Computed values

At the HSE06 level, the bismuth scandium molybdenum oxide Bi3ScMo2O12 (space group C2/c) shows a calculated band gap of 3.9 eV.
According to HSE06, the cesium lithium scandium antimonide Cs2LiScSb2 (space group Ibam) has a calculated least direct gap of 1.61 eV, a calculated band gap with spin-orbit coupling of 1.52 eV and a calculated least direct gap with spin-orbit coupling of 1.59 eV.
According to r2SCAN+rVV10, ordered AgTe0.5Se1.5 (space group Cc) has a field gradient Vzz (Te) of 8.58 ×10²¹ V/m² and a field gradient's asymmetry (Te) of 0.94.
According to r2SCAN, the Sr-Pd-In compound Sr12Pd5In (space group Immm) has a plasma frequency of 1.87 eV, a rms Fermi velocity of 2.47 ×10⁵ m/s, a resistivity times mean free path of 39.4 ×10⁻¹⁶ Ω m², a lowest plasma frequency of 1.78 eV, a highest plasma frequency of 1.92 eV and a resistivity times mean free path along best axis of 36.6 ×10⁻¹⁶ Ω m².
At the r2SCAN+rVV10 level, CuP4S3I (space group Cmce) shows a hole mass (along a) of 0.98 m_e, a hole mass (along b) of 2.8 m_e and a hole mass (along c) of 3.6 m_e.
According to r2SCAN, Tm2CoGe2 (space group C2/m) (remark: metallic, and in good metals electrons carry most of the heat) has a bulk over shear modulus of 1.56, a longitudinal sound speed of 4.40 km/s, a transverse sound speed of 2.59 km/s, a mean sound speed of 2.87 km/s, a Debye temperature of 321 K and a minimum lattice thermal conductivity of 0.75 W/(m K).
At the HSE06 level, the rubidium manganese plutonium oxide RbMnPuO6 (space group P312) shows a calculated least direct gap of 2.63 eV.
According to r2SCAN+rVV10, C10H4Cl8N2Zn (space group P42nm) has a mean electron mass of 4.30 m_e.
At the r2SCAN+rVV10 level, the potassium sodium antimonide K2NaSb (space group P63/mmc) shows a field gradient Vzz (K) of -0.74 ×10²¹ V/m², a field gradient's asymmetry (K) of 0.00, a quadrupole coupling size (K) of 1.07 MHz, a highest NQR line (K) of 0.537 MHz, a field gradient Vzz (Na) of 1.78 ×10²¹ V/m² and a field gradient's asymmetry (Na) of 0.00.
At the r2SCAN level, the titanium platinum carbide Ti3PtC2 (space group P63/mmc) shows a states at Fermi level with spin-orbit coupling of 0.55 per eV per atom and a cohesive energy with spin-orbit coupling of 6.67 eV/atom.
According to r2SCAN, orthorhombic MnCoSi has an interband ε2 (3 eV) of 13 and an interband ε2 (5 eV) of 8.7.
According to r2SCAN, La2NiCu2 (space group C2/m) has a field gradient Vzz (Ni) of -5.73 ×10²¹ V/m², a field gradient's asymmetry (Ni) of 0.88, a quadrupole coupling size (Ni) of 22.5 MHz and a highest NQR line (Ni) of 12.6 MHz.
According to r2SCAN, the Hf-Zr-Ga compound Hf4ZrGa (space group C2/m) has a reflectance (450 nm) of 51 %, a reflectance (550 nm) of 56 %, a reflectance (633 nm) of 60 % and a reflectance (650 nm) of 61 %.
At the r2SCAN level, the W-Mo compound W4Mo5 (space group I4/mmm) (remark: metallic, and in good metals electrons carry most of the heat) shows a bulk over shear modulus of 2.07, a longitudinal sound speed of 5.84 km/s, a transverse sound speed of 3.16 km/s, a mean sound speed of 3.53 km/s, a Debye temperature of 419 K and a minimum lattice thermal conductivity of 1.1 W/(m K).
According to r2SCAN, the Fe-Ni-Rh compound Fe5NiRh6 (space group Cmmm) has a states at the Fermi level per eV per atom of its element (Fe 3d) of 0.53, a states at the Fermi level per eV per atom of its element (Ni 3d) of 1.74 and a states at the Fermi level per eV per atom of its element (Rh 4d) of 0.22.
At the r2SCAN+U level, MgMn2Sb4O12 (space group P1) shows an energy of formation of -1.8 eV/atom.
At the r2SCAN level, LaTl2Sn (space group P4/mmm) shows a unscreened plasma energy of free electrons of 6.15 eV, a least unscreened plasma energy over polarisations of 5.99 eV, a lowest plasmon of 11.35 eV, a plasmonic quality −ε1/ε2 at 633 nm of 0.87, a sunlight absorbed by an opaque piece of 28 % and a daylight through a 10 nm film of 25 %.
According to HSE06, the sodium bismuth chloride Na3BiCl6 (space group C2) has a calculated least direct gap of 4.99 eV, a calculated band gap with spin-orbit coupling of 3.91 eV and a calculated least direct gap with spin-orbit coupling of 3.95 eV.
At the r2SCAN level, YbPdAuSi2 (space group I-4m2) shows a states at Fermi level with spin-orbit coupling of 1.11 per eV per atom.
According to r2SCAN+rVV10, the indium bismuth antimonide In2BiSb (space group P-4m2) has a states at the Fermi level per eV per atom of its element (In 5s) of 0.00, a states at the Fermi level per eV per atom of its element (In 5p) of 0.001, a states at the Fermi level per eV per atom of its element (Bi 6s) of 0.00, a states at the Fermi level per eV per atom of its element (Bi 6p) of 0.008, a states at the Fermi level per eV per atom of its element (Sb 5s) of 0.00 and a states at the Fermi level per eV per atom of its element (Sb 5p) of 0.007.
At the r2SCAN+rVV10 level, C10H11Cl4GaN2 (space group Cmc21) shows a mean electron mass of 36.00 m_e.
At the r2SCAN+rVV10 level, Ag2Br4Cl (space group C2/m) shows an interband ε2 (0.5 eV) of 21, an interband ε2 (0.75 eV) of 6.8, an interband ε2 (1 eV) of 1.5, an interband ε2 (1.25 eV) of 1.5, an interband ε2 (1.5 eV) of 3.3 and an interband ε2 (2 eV) of 5.5.
At the HSE06 level, the cesium cobalt indium fluoride CsCoInF6 (space group Imma) shows a sizes of the largest moments within atomic spheres (Co) of 2.63 μB.
At the r2SCAN level, the barium scandium oxide Ba3Sc4O9 (space group R-3) shows a gap slope with pressure of 22.0 meV/GPa, a calculated gap slope with log volume of -2.90 eV, a calculated least direct gap slope with log volume of -2.17 eV and a hydrostatic bulk modulus of 132 GPa.
According to r2SCAN, Ni6AsTe2 (space group I4mm) has an electrons per atom (filled shells, Te 5s) of 1.8, a band centre from the Fermi level (filled shells, Te 5s) of -12.61 eV, an electrons per atom (filled shells, Te 5p) of 4.3 and a band centre from the Fermi level (filled shells, Te 5p) of -4.66 eV.
At the r2SCAN+rVV10 level, Cu2CdGeTeSe3 (space group Cm) shows an elastic constant (C11) of 105 GPa, an elastic constant (C12) of 35.4 GPa, an elastic constant (C13) of 52.9 GPa, an elastic constant (C22) of 103 GPa, an elastic constant (C23) of 54.2 GPa and an elastic constant (C33) of 78.7 GPa.
At the r2SCAN level, the cobalt nickel antimonide Co2NiSb6 (space group P-31m) shows a mean Bader basin volume (Co) of 13.3 Å³, a mean Bader basin volume (Ni) of 14.5 Å³ and a mean Bader basin volume (Sb) of 24.3 Å³.
At the r2SCAN level, the Pd-Pt-Ga compound Pd5PtGa2 (space group Pbam) shows a colour CIELAB (L*) of 84, a colour CIELAB (a*) of -2, a colour CIELAB (b*) of 2 and a colour CIELAB (C*) of 3.
According to r2SCAN+U+rVV10, the cesium silver vanadium chloride CsAgV2Cl8 (space group P-3) has a nearest neighbours (V–Cl) of 2.23 Å, a nearest neighbours (Ag–Cl) of 2.71 Å and a nearest neighbours (Cs–Cl) of 3.70 Å.
At the r2SCAN level, YbB2O4 (space group Pbcn) shows a colour CIELAB (L*) of 35, a colour CIELAB (a*) of 0.00, a colour CIELAB (b*) of -4 and a colour CIELAB (C*) of 4.
According to r2SCAN, the lanthanum titanium nitride La4TiN5 (space group I4) has a mean Bader charge (La) of 1.72 e, a mean Bader charge (Ti) of 1.93 e and a mean Bader charge (N) of -1.76 e.
At the r2SCAN+rVV10 level, the Ca-Au-Bi compound CaAuBi (space group P63mc) shows a resistivity times mean free path along worst axis of 283 ×10⁻¹⁶ Ω m².